First-principles data

With r²SCAN+rVV10, we obtain for F-43m CdS(110) on Fddd SrN6(011) a work of separation of 0.58 J/m², a shortest distance across of 2.37 Å and an interface dipole of 0.21 eV. Calculations on a PbS(100)/BiS<sub>2</sub>(10-1) stack with r²SCAN+rVV10 yield a work of separation of 0.65 J/m², a shortest distance across of 2.83 Å and an interface dipole of -0.64 eV. Calculations on an InAs(110)/CuInTe<sub>2</sub>(110) stack with r²SCAN+rVV10 yield a work of separation of 1.12 J/m², a shortest distance across of 2.35 Å and an interface dipole of -0.04 eV. With r²SCAN+rVV10, we obtain for R-3m CuAlO2(01-12) on P-3m1 CaMg2Bi2(0001) a work of separation of 0.77 J/m², a shortest distance across of 2.05 Å and an interface dipole of -0.14 eV. Calculations on a film of Pb(111) on Nb<sub>2</sub>O<sub>5</sub>(100) (B-type pentoxide type) with r²SCAN+rVV10 (remark: this method failed a lab check: a work of adhesion's change between two substrates) yield a work of separation of 0.45 J/m², a work of adhesion (at most twice the metal's surface energy) of 0.45 J/m² and a contact angle of 92 degrees. With r²SCAN+rVV10, we obtain for a Mg<sub>2</sub>Sn(111)/SnSb<sub>2</sub>Te<sub>4</sub>(0001) stack a work of separation of 0.46 J/m², a shortest distance across of 2.88 Å and an interface dipole of -0.69 eV. Calculations on an AlInN<sub>2</sub>(010) [wurtzite (10-10)]/HfS<sub>2</sub>(0001) stack with r²SCAN+rVV10 yield a work of separation of 0.55 J/m², a shortest distance across of 2.72 Å and an interface dipole of -0.14 eV. With r²SCAN+rVV10, we obtain for a film of Pt<sub>3</sub>Sn(111) on O-terminated PdCoO<sub>2</sub>(0001) (delafossite type) a work of separation of 2.74 J/m², a work of adhesion (at most twice the metal's surface energy) of 2.74 J/m² and a spacing of 2.10 Å. With r²SCAN+rVV10, we obtain for P4/nmm TmOI(001) on Pnma YCuS2(101) a work of separation of 0.31 J/m², a shortest distance across of 2.91 Å and an interface dipole of -0.90 eV. With r²SCAN+rVV10, we obtain for a CsCl(110)/BaSrTi<sub>2</sub>O<sub>6</sub>(100) [perovskite (110)] stack a work of separation of 0.44 J/m², a shortest distance across of 2.94 Å and an interface dipole of -1.05 eV. With r²SCAN+rVV10, we obtain for a Pd<sub>3</sub>Sn(110)/HfRu(110) stack a work of separation of 3.78 J/m², a shortest distance across of 2.58 Å and a contact potential of -0.16 eV. Calculations on a Nb(110)/PrOBr(001) stack with r²SCAN+rVV10 (remark: this method failed a lab check: work of separation) yield a work of separation of 0.57 J/m². Calculations on a KHoS<sub>2</sub>(10-14)/SrTiO<sub>3</sub>(110) stack with r²SCAN+rVV10 yield a work of separation of 0.78 J/m², a shortest distance across of 2.22 Å and an interface dipole of 0.01 eV. Calculations on a LaCu<sub>2</sub>(0001)/Li<sub>3</sub>N(10-10) stack with r²SCAN+rVV10 (remark: this method failed a lab check: work of separation) yield a work of separation of 1.30 J/m². With r²SCAN+rVV10, we obtain for a BeAl<sub>2</sub>O<sub>4</sub>(010)/SrCaSi(100) stack a work of separation of 1.34 J/m², a shortest distance across of 2.19 Å and an interface dipole of 1.09 eV. Calculations on I41/a SrWO4(001) on P4/nmm BiOF(001) with r²SCAN+rVV10 yield a work of separation of 0.77 J/m², a shortest distance across of 2.68 Å and an interface dipole of 0.45 eV.